Simulation summary

gaseous F3NO, name: trifluoramine oxide; binary-encounter-Bethe (BEB) theory on G0W0 levels//ωB97X-D3(BJ) (remark: not checked against measurements); electron collisional ionisation rate coefficient in a Maxwellian plasma with kT_e = 2 eV 1.3e-17 m³/s; electron collisional ionisation rate coefficient in a Maxwellian plasma with kT_e = 3 eV 2.4e-16 m³/s; electron collisional ionisation rate coefficient in a Maxwellian plasma with kT_e = 5 eV 2.9e-15 m³/s; electron collisional ionisation rate coefficient in a Maxwellian plasma with kT_e = 10 eV 2.5e-14 m³/s
gaseous Ti(CF3)Cl3, name: trichloro(trifluoromethyl)titanium; binary-encounter-Bethe (BEB) theory on Hartree-Fock orbitals with an ωB97M-V threshold (remark: not checked against measurements); electron collisional ionisation rate coefficient in a Maxwellian plasma with kT_e = 2 eV 1.1e-16 m³/s
gaseous Rh(iPr-amd)(C2H4), name: (N,N'-diisopropylacetamidinato)(ethylene)rhodium; binary-encounter-Bethe (BEB) theory on G0W0 levels//ωB97X-D3(BJ) (remark: not checked against measurements); electron collisional ionisation rate coefficient in a Maxwellian plasma with kT_e = 2 eV 2.6e-15 m³/s; electron collisional ionisation rate coefficient in a Maxwellian plasma with kT_e = 3 eV 1.4e-14 m³/s; electron collisional ionisation rate coefficient in a Maxwellian plasma with kT_e = 5 eV 7.2e-14 m³/s; electron collisional ionisation rate coefficient in a Maxwellian plasma with kT_e = 10 eV 3.2e-13 m³/s
gaseous OiPr, name: isopropoxyl radical; binary-encounter-Bethe (BEB) theory on G0W0 levels//ωB97X-D3(BJ) (remark: not checked against measurements); electron collisional ionisation rate coefficient in a Maxwellian plasma with kT_e = 2 eV 1.1e-16 m³/s; electron collisional ionisation rate coefficient in a Maxwellian plasma with kT_e = 3 eV 1.2e-15 m³/s; electron collisional ionisation rate coefficient in a Maxwellian plasma with kT_e = 5 eV 9.7e-15 m³/s; electron collisional ionisation rate coefficient in a Maxwellian plasma with kT_e = 10 eV 5.9e-14 m³/s
gaseous ZrCl3(OAc), name: (acetato)trichlorozirconium; binary-encounter-Bethe (BEB) theory on G0W0 levels//ωB97X-D3(BJ) (remark: not checked against measurements); electron collisional ionisation rate coefficient in a Maxwellian plasma with kT_e = 2 eV 3.1e-16 m³/s; electron collisional ionisation rate coefficient in a Maxwellian plasma with kT_e = 3 eV 3.2e-15 m³/s; electron collisional ionisation rate coefficient in a Maxwellian plasma with kT_e = 5 eV 2.5e-14 m³/s; electron collisional ionisation rate coefficient in a Maxwellian plasma with kT_e = 10 eV 1.4e-13 m³/s
gaseous NiF2, name: nickel difluoride; binary-encounter-Bethe (BEB) theory on Hartree-Fock orbitals with an ωB97M-V threshold (remark: not checked against measurements); electron collisional ionisation rate coefficient in a Maxwellian plasma with kT_e = 3 eV 1.8e-16 m³/s
gaseous ZrCl(OMe), name: chloro(methoxo)zirconium; binary-encounter-Bethe (BEB) theory on G0W0 levels//ωB97X-D3(BJ) (remark: not checked against measurements; a ground state's spin is unsure); electron collisional ionisation rate coefficient in a Maxwellian plasma with kT_e = 2 eV 1.3e-15 m³/s; electron collisional ionisation rate coefficient in a Maxwellian plasma with kT_e = 3 eV 6.4e-15 m³/s; electron collisional ionisation rate coefficient in a Maxwellian plasma with kT_e = 5 eV 2.9e-14 m³/s; electron collisional ionisation rate coefficient in a Maxwellian plasma with kT_e = 10 eV 1.2e-13 m³/s
gaseous PO, name: phosphorus monoxide; binary-encounter-Bethe (BEB) theory on G0W0 levels//ωB97X-D3(BJ) (remark: not checked against measurements); electron collisional ionisation rate coefficient in a Maxwellian plasma with kT_e = 2 eV 1.8e-16 m³/s; electron collisional ionisation rate coefficient in a Maxwellian plasma with kT_e = 3 eV 1.2e-15 m³/s; electron collisional ionisation rate coefficient in a Maxwellian plasma with kT_e = 5 eV 6.9e-15 m³/s; electron collisional ionisation rate coefficient in a Maxwellian plasma with kT_e = 10 eV 3.4e-14 m³/s
gaseous Si(NMe2)2, name: bis(dimethylamido)silicon; binary-encounter-Bethe (BEB) theory on G0W0 levels//ωB97X-D3(BJ) (remark: not checked against measurements); electron collisional ionisation rate coefficient in a Maxwellian plasma with kT_e = 2 eV 9.4e-16 m³/s; electron collisional ionisation rate coefficient in a Maxwellian plasma with kT_e = 3 eV 6e-15 m³/s; electron collisional ionisation rate coefficient in a Maxwellian plasma with kT_e = 5 eV 3.3e-14 m³/s; electron collisional ionisation rate coefficient in a Maxwellian plasma with kT_e = 10 eV 1.5e-13 m³/s
gaseous BH(NHMe)2, name: bis(methylamino)borane; binary-encounter-Bethe (BEB) theory on G0W0 levels//ωB97X-D3(BJ) (remark: not checked against measurements); electron collisional ionisation rate coefficient in a Maxwellian plasma with kT_e = 2 eV 3.7e-16 m³/s; electron collisional ionisation rate coefficient in a Maxwellian plasma with kT_e = 3 eV 2.8e-15 m³/s; electron collisional ionisation rate coefficient in a Maxwellian plasma with kT_e = 5 eV 1.8e-14 m³/s; electron collisional ionisation rate coefficient in a Maxwellian plasma with kT_e = 10 eV 9.2e-14 m³/s
gaseous As(SH), name: (sulfanyl)arsenic; binary-encounter-Bethe (BEB) theory on G0W0 levels//ωB97X-D3(BJ) (remark: not checked against measurements); electron collisional ionisation rate coefficient in a Maxwellian plasma with kT_e = 2 eV 5.5e-16 m³/s; electron collisional ionisation rate coefficient in a Maxwellian plasma with kT_e = 3 eV 3.6e-15 m³/s; electron collisional ionisation rate coefficient in a Maxwellian plasma with kT_e = 5 eV 1.9e-14 m³/s; electron collisional ionisation rate coefficient in a Maxwellian plasma with kT_e = 10 eV 7.9e-14 m³/s
gaseous BMe2(NEtMe), name: (ethylmethylamino)dimethylborane; binary-encounter-Bethe (BEB) theory on G0W0 levels//ωB97X-D3(BJ) (remark: not checked against measurements); electron collisional ionisation rate coefficient in a Maxwellian plasma with kT_e = 2 eV 3.9e-16 m³/s; electron collisional ionisation rate coefficient in a Maxwellian plasma with kT_e = 3 eV 3.4e-15 m³/s; electron collisional ionisation rate coefficient in a Maxwellian plasma with kT_e = 5 eV 2.4e-14 m³/s; electron collisional ionisation rate coefficient in a Maxwellian plasma with kT_e = 10 eV 1.3e-13 m³/s